Computed values

compound & system & theory & remark & result \\
\hline
cyclo-CH$_{2}$CH$_{2}$CH$_{2}$CH$_{2}$CH adsorbed on the Co/Si-terminated CoSi(100) surface & - & rev-vdW-DF2 & this method missed its lab check & formation energy (against CH4(g) and H2(g)) 3.18 eV \\
missing Si atom close to the Si$_{4}$O$_{5}$N$_{2}$/Si(001) heterointerface & at a depth of 1.8 Å in the Si from interface 2, site bound to 4 Si, Fermi energy at the Si valence band edge, Si as reference state & HSE06 & one site in one model; includes a wider rearrangement of the stack; not checked against measurements & formation energy (charge 0) 3.26 eV \\
Al(Me-amd) adsorbed on Co(0001) & Me-amd: N,N'-dimethylacetamidinate & rev-vdW-DF2 & this method missed its lab check & formation energy (against Al(s), CH4(g), NH3(g) and H2(g)) 2.02 eV \\
SiH$_{2}$CH$_{3}$ on the Si-terminated (10$\bar{1}$2) surface of TaSi$_{2}$ & - & RPBE//rev-vdW-DF2 & the same calculation in rev-vdW-DF2 missed its lab check & formation energy (against CH4(g), SiH4(g) and H2(g)) -0.04 eV \\